With r²SCAN, we obtain for an O atom (bonded to 2 In and 1 Ga; 3.50 Å from the defect) at an O vacancy holding one H (charge +1; as H on metal; the missing O was bonded to 3 In; nearest metals In at 1.9 Å, In at 2.1 Å, In at 2.1 Å, Zn at 3.2 Å and Zn at 3.4 Å) in reduced-density amorphous InGaZnO4 (ρ = 4.75 g cm⁻³) (remark: not checked against measurements; a learned potential made the glass; without the cell's charged background, about 0.2 eV higher per unit of positive charge; with the core hole its sign may differ) an initial-state O 1s binding-energy shift (relative to its element's mean in the defect-free film) of -0.40 eV and an initial-state O 1s binding-energy shift (relative to the same atom without the defect) of 0.09 eV.
With r²SCAN, we obtain for an O atom (neighbours Zn at 2.03 Å (which has 4 O), In at 2.10 Å (5 O), In at 2.11 Å (6 O), In at 2.17 Å (6 O); 3.94 Å from the defect) at an O vacancy holding one H (charge -1; as H on metal; the missing O was bonded to 1 In and 3 Zn; nearest metals Zn at 1.6 Å, Zn at 1.8 Å, In at 2.0 Å, Zn at 2.2 Å and Zn at 3.1 Å) in amorphous oxide with a metal composition of In:Ga:Zn = 5:1:6 (remark: not checked against measurements; a learned potential made the glass; it may ionize in a larger cell; metals trap two of the electrons, and in HSE06 such forms are almost never as stable as charge +1; without the cell's charged background, about 0.2 eV higher per unit of positive charge; with the core hole its sign may differ) an initial-state O 1s binding-energy shift (relative to its element's mean in the defect-free film) of -0.20 eV and an initial-state O 1s binding-energy shift (relative to the same atom without the defect) of -0.61 eV.